First-principles data

Formula  Symmetry  System  experimental value  Method  Remark  Result
Ta3TiC3Si  Cm  neutral hydrogen interstitial defect (H(i)), periodic cell with 24 atoms  -  HISS  -  density of electronic states g(E) within roughly 0.4 eV on either side of the Fermi level 0.236 states/eV per atom
Nb2Se  P4/nmm  nanosheet, N = 3 layers  -  r2SCAN-L  -  work function Φ 3.94 eV
HfTi2B4  Immm  -  -  optB88-vdW  -  density of electronic states g(E) within roughly 0.4 eV on either side of the Fermi level 0.387 states/eV per atom
V2MoGe6 (001)  C222  film thickness 19.7 Å  -  HSE06  doubtful: it includes the strain energy of another functional's geometry  γ_surf 0.88 J m⁻²
KLi2Sb (100)  Pmmn  film thickness 14.2 Å  -  r2SCAN  -  computed Eg 1.46 eV
HfRh2Ga  I4/mmm  platinum atom occupying a rhodium lattice site (Pt(Rh)), 1 in every 16 substituted  -  r2SCAN  -  unit-cell edge length a 4.189 Å; c-axis lattice parameter 6.994 Å; average nearest-neighbor distance at the 12-coordinate dopant site 2.822 Å; volume change per atom 0.403 %
FePd3  I4/mmm  neutral Fe-on-Pd antisite (site 3 of 3), 32-atom cell, Pd-rich  -  PBEsol  -  energy of formation 0.56 eV
NiAs-type CoS (10-10)  P6_3/mmc  film thickness 14.3 Å  CoS (P63/mmc): work function 4.21 eV (powder, UPS)  HISS  -  work function Φ 5.27 eV
HfMoN  P3m1  neutral molybdenum monovacancy (V(Mo)), periodic cell with 27 atoms  -  PBEsol  -  density of electronic states g(E) within roughly 0.4 eV on either side of the Fermi level 0.368 states/eV per atom
ordered Cd0.625Hg0.375Se0.75Te0.25  P1  neutral selenium monovacancy (V(Se)) (site 3 of 6), periodic cell with 32 atoms  -  HSEsol  -  computed largest eigenvalue gap in the neighborhood of the Fermi level 1.134 eV; computed HOMO-LUMO energy gap ΔEHL 1.134 eV
NaBC (11-20)  P6_3/mmc  film thickness 7.0 Å  -  r2SCAN+D3(BJ)-ATM  -  γ_surf 1.69 J m⁻²
AgCu4Zn8  C2/m  neutral H interstitial, 26-atom cell  -  HSE06  -  density of electronic states g(E) within roughly 0.4 eV on either side of the Fermi level 0.144 states/eV per atom
Cr4Al5  I4/mmm  -  -  r2SCAN  doubtful  mean atomic volume 14.6 Å3/atom
CaRu2CP  Cmcm  (100) surface, 3.8 Å film  -  PET-OMat-S (machine-learned potential)  -  γ_surf 1.48 J m⁻²
Cu2Sn3  -  thin film exposing the (0001) face, with a thickness of about 8 Å  -  r2SCAN  -  computed Eg 0.00 eV
PbMn2I6  C2/m  -  -  LDA  -  hole effective mass (harmonic mean over directions) 0.877 m₀; highest spin magnetic moment among all atomic sites 4.307 μB
AgCu2GaS4  Pmn21  -  -  PBEsol  -  density of electronic states g(E) within roughly 0.4 eV on either side of the Fermi level 0.631 states/eV per atom
CaAuIn2 (001)  Cmcm  film thickness 11.3 Å  -  r2SCAN  -  work function Φ 4.15 eV
Rh2Ga2Ge  P-3m1  neutral hydrogen interstitial defect (H(i)), 30-atom host supercell, chemical potentials taken from the elemental phases  -  r2SCAN  -  energy of formation 0.41 eV
Pb3SnSe4  I4/mmm  neutral H interstitial, 32-atom cell, from the pure elements  -  r2SCAN  doubtful  energy of formation 1.17 eV
ZrFe6Ge6  P6/mmm  neutral Ge vacancy (site 2 of 3), 39-atom cell, from the pure elements  -  optPBE-vdW  not the ground state; doubtful: it includes the strain energy of another functional's geometry  energy of formation 1.13 eV
RbSr2TaO5  Immm  (010) surface, 12.5 Å film  -  HSE06  -  E_vac − E_CBM 2.65 eV
Sc2RhZn  P4/mmm  -  -  PET-OMat-S (machine-learned potential)  -  mean atomic volume 17.8 Å3/atom
LaAu2Zn2 (100)  I4/mmm  film thickness 8.2 Å  -  r2SCAN+SOC  -  density of electronic states g(E) within roughly 0.2 eV on either side of the Fermi level 0.543 states/eV per atom
BaAg2SnS2Se2  C2  phosphorus atom occupying a selenium lattice site (P(Se)), 1 in every 8 substituted  -  rMS-RPBEl  doubtful: it includes the strain energy of another functional's geometry  substitutional energy 1.47 eV
Hf8CN4  R-3m  arsenic atom occupying a nitrogen lattice site (As(N)) (site 2 of 2), 1 in every 8 substituted  -  HSE06  -  substitutional energy 3.92 eV
LaRhPdSbAs (100)  P4/nmm  film thickness 8.9 Å  -  HSE06  -  density of electronic states g(E) within roughly 0.2 eV on either side of the Fermi level 0.421 states/eV per atom
Ba2VO4 (001)  I4/mmm  film thickness 6.6 Å  -  MS0  -  ionization energy 1.44 eV
B3N2As  P3m1  neutral boron monovacancy (V(B)) (site 3 of 6), periodic cell with 48 atoms  -  r2SCAN  -  largest host-atom relaxation distance 0.141 Å
Mn3FeNi2 (110)  P4/mmm  film thickness 4.0 Å  -  MEAM (force field)  -  γ_surf 1.39 J m⁻²
NbGa  I4_1/amd  -  -  PET-OMat-S (machine-learned potential)  -  mean atomic volume 16.9 Å3/atom
SrMgAu  Pnma  (001) surface, 13.4 Å film  -  MS1  doubtful: it includes the strain energy of another functional's geometry  γ_surf 0.69 J m⁻²